Calculated properties

Crystal	Symmetry	Case	Theory	Remark	Result
NaRb<sub>2</sub>As	P6<sub>3</sub>/mmc	-	GGA-PBEsol	-	ΔE<sub>f</sub> -0.33 eV/atom
SnNi<sub>2</sub>O<sub>4</sub>	Fd-3m	-	GGA-PBEsol	-	magnetic moment 0.57 μB per atom
Ta3NbC2N2	P3m1	neutral N vacancy (next to 4 Ta), 32-atom cell	r²SCAN	-	density of states within about 0.4 eV of the Fermi energy 0.449 states/eV per atom
GaIn<sub>4</sub>As<sub>5</sub>(100) slab	I-4m2	thickness t = 8.5 Å	HSE	-	VBM depth below vacuum 5.28 eV
AuCu2Zn	-	(110) film, about 9 Å thick ({101} on the underlying tetragonal axes), with Hg for the outermost Au	HSEsol	doubtful	WF 4.70 eV
Pt<sub>8</sub>Co(110) slab	I4/mmm	thickness t = 11.7 Å	GAM	doubtful: it includes the strain energy of another functional's geometry	surface formation energy 1.61 J m-2
NiCo<sub>3</sub>Fe<sub>3</sub>	Fmm2	-	r²SCAN	-	magnetic moment 2.07 μB per atom
PtCoGeSi	Pmc2<sub>1</sub>	nickel incorporated on the cobalt sublattice, sublattice concentration 1/8	GGA-PBEsol	-	density of states within about 0.4 eV of the Fermi energy 0.286 states/eV per atom
Al<sub>2</sub>In<sub>4</sub>P<sub>3</sub>As<sub>3</sub>	Pmm2	neutral indium vacancy (site 4 of 4), calculated in a cell of 24 atoms	DFT-LDA	-	calculated energy separation between the highest filled and lowest empty states 0.000 eV
Ga<sub>7</sub>N<sub>2</sub>P<sub>3</sub>As<sub>2</sub>	P1	carbon incorporated on the nitrogen sublattice (site 2 of 2), sublattice concentration 1/4	r²SCAN	-	calculated widest band gap in the vicinity of the Fermi level 0.283 eV; calculated energy separation between the highest filled and lowest empty states 0.000 eV
Rb2TeCl2Br4	I4/m	-	DFT-LDA	-	average electron effective mass 0.44 m0
BaSrCdPBi(100) slab	Cmc2<sub>1</sub>	thickness t = 9.2 Å	HSE	-	surface formation energy 0.63 J m-2